First-principles data

| crystal | symmetry | system | theory | remark | result |
|---|---|---|---|---|---|
| amorphous In-Ga-Zn oxide (In:Ga:Zn = 1:4:1) | - | Zn atom (bonded to 4 O at 1.89 to 2.09 Å), defect-free, quenched sample 8 | LAK on r²SCAN geometries | such values missed their lab check; a learned potential made the glass | ⁶⁷Zn quadrupolar coupling constant C_Q 24.4 MHz |
| 2H-AlN | - | complex of a vacancy on the Al sublattice and Y incorporated on the Al sublattice, charge -1, spin 1, about Cs symmetry, nucleus: N with 4 Al at 1.88 to 1.89 Å, 2.89 Å from the atom with the most spin, mean of 2 alike | HSE06 hybrid DFT | - | ¹⁴N Fermi contact hyperfine constant 1.57 MHz; ¹⁴N anisotropic hyperfine constant b (A∥ = a + 2b) 0.92 MHz; quadrupolar coupling constant CQ for nitrogen-14 -0.08 MHz; ∫(ρ↑ − ρ↓) dV over the atom's Voronoi cell 0.030 electrons; atomic s spin population ρs (PAW sphere) 0.002 electrons; PAW-sphere p spin population of the atom 0.022 electrons |
| aqueous cleavage of the Ge-Si bond of Ge(OH)2-Si on an edge of a ten-atom cage cut from silicon and capped with H, as on a (100) face, with Si elsewhere (a cluster model of SiGe) by OH⁻ | - | extra explicit waters: 3, etchant: 1 M, mechanism: associative | PBE0-D3(BJ)/SMD//B3LYP-D4 | this method missed its lab check | ΔG of the reactant complex vs. separated reactants (25 °C) -2.6 kJ mol⁻¹; G_rel of the 1st TS (forming Ge–O bond, 25 °C, zero at separated reactants) 40.0 kJ mol⁻¹; Gibbs energy change from the separated reactants to the first intermediate (adduct) at 25 °C 34.2 kJ mol⁻¹; relative Gibbs energy ΔG of INT2 (bond cleaved, incoming group bound to the central atom, 25 °C, separated reactants as zero) 41.3 kJ mol⁻¹; ΔG(TS3, H transfer) vs. separated reactants at 25 °C 67.1 kJ mol⁻¹; Gibbs free energy of the product complex relative to the separated reactants at 25 °C 15.3 kJ mol⁻¹ |
| bixbyite In2O3 | Ia-3 | vanadium (V, which isn't a vacancy) on In's site, charge 0, spin 1, on the In site with 6 O at a mean 2.19 Å, about C2 symmetry, nucleus: In with 6 O at 2.12 to 2.25 Å, 3.35 Å from the atom with the most spin, mean of 2 alike | HSE06 hybrid DFT | the isotropic part lacks core polarization | principal ¹¹⁵In hyperfine coupling constant of smallest magnitude 42.0 MHz; indium-115 hyperfine tensor eigenvalue with the second-largest absolute value 42.1 MHz; ¹¹⁵In HFC tensor principal value of greatest magnitude 44.5 MHz |
| the reaction Ni(CH3NC(CH3)NCH2)(Me-amd)* → Ni(Me-amd)* + CH3NC(CH3)NCH2* on Ni/Si-terminated NiSi(010) (axes b < a < c) | - | Me-amd: N,N'-dimethylacetamidinate | rev-vdW-DF2 | this method missed its lab check; the surface itself rearranges; the path may rise further; only an estimate, as no saddle converged | energy barrier for the surface reaction from the adsorbed initial state 0.01 eV |
| amorphous In-Ga-Zn-O (In:Ga:Zn = 5:1:6) | - | O atom (bonded to 3 In and 1 Zn; 3.53 Å from the defect) at an O vacancy with one H 2.7 Å away (charge -1; as H on metal; the missing O was bonded to 1 In, 1 Ga and 1 Zn; the metals nearest to the vacant site are Ga at 1.6 Å, Zn at 1.7 Å, In at 2.3 Å, Zn at 3.2 Å and Zn at 3.7 Å) | r2SCAN meta-GGA | such values missed their lab check; a learned potential made the glass; it may ionize in a larger cell; metals trap two of the electrons, and in HSE06 such forms are almost never as stable as charge +1 | C_Q(¹⁷O) 3.07 MHz; asymmetry parameter η of the electric field gradient tensor 0.75 |
| reaction Si3H8* → SiH3SiHSiH3* + H* on Si-terminated MnP-type RhSi(011) (axes b < a < c) precovered with 4.4 PF3 per nm² | - | in-plane cell area 1.58 nm² | optB88-vdW//rev-vdW-DF2 | the same calculation in rev-vdW-DF2 missed its lab check on clean surfaces' barriers; the clean surface was searched harder than the layer; it binds differently on the clean surface | TS energy shift, covered minus clean surface, gas-referenced 0.33 eV |
| α-cristobalite SiO2(101) with 4.9 single silanols per nm² | - | band of the Hf-N stretch of N bonded to two C and Hf (mixed with the rock of CH3 bonded to N; 2 modes per cell) at the reacting site after the step Hf-O-H* + Hf(NMe2)4 → Hf-O-Hf(NMe2)3* + HNMe2 (earlier: HfCl4 binds at O-H and loses Cl as HCl, then H2O replaces the grafted group's Cl with OH, releasing HCl (three times)), 1.6 nm² cell | rev-vdW-DF2 | the product may have lower forms | average length of the stretching bonds 2.044 Å |
| amorphous In-Ga-Zn oxide (In:Ga:Zn = 3:1:2) | - | O atom (neighbours Ga at 1.88 Å (which has 4 O), Zn at 1.94 Å (4 O), In at 2.13 Å (5 O), In at 2.39 Å (6 O)), defect-free, quenched sample 5, 1 eV broadening, energy scale calibrated to ZnO's measured peak | r²SCAN with a full core hole | such values missed their lab check; a learned potential made the glass | oxygen K-edge XAS onset (0.25 Mb cross-section threshold) 532.36 eV; spectral centroid Ec of the oxygen K-edge absorption in the range 528 to 548 eV 538.78 eV; O K-edge XAS peak position (1st of 2 peaks) 534.8 eV; energy of the 2nd of 2 peaks in the O K-edge XANES 537.9 eV |
| gaseous Zr(OMe)4(NCMe) | - | name: (acetonitrile)tetramethoxozirconium | r²SCAN-D4//ωB97X-D3(BJ) | not checked against measurements; the ion may have a lower form | AEA (anion rearranges) 0.45 eV |
| monoclinic HfO2 | P21/c | Al on Hf's site next to In on Hf's site, charge -2, atom: Al with 6 O at 1.85 to 2.12 Å, part of the defect | r²SCAN ΔSCF | such values missed their lab check, which had only other elements | Al 2p XPS chemical shift vs. Al on the Hf site (q = -1) -0.40 eV; initial-state component of the Al 2p XPS chemical shift, referenced to aluminum substituting for hafnium in the -1 charge state -0.41 eV; Al 2p XPS shift due to final-state effects (referenced to aluminum substituting for hafnium in the -1 charge state) 0.01 eV |
| β-Ga2O3 | C2/m, No. 12 | interstitial C, charge +1, spin 1/2, about C1 symmetry, nucleus: O with 1 C at 1.34 Å and 2 Ga at 1.93 to 2.05 Å, 1.34 Å from the atom with the most spin | r²SCAN on HSE06 geometries | this charge is never the stable one; the sign means little, as η is near 1 | ¹⁷O nuclear quadrupole coupling e²Qq/h 7.12 MHz |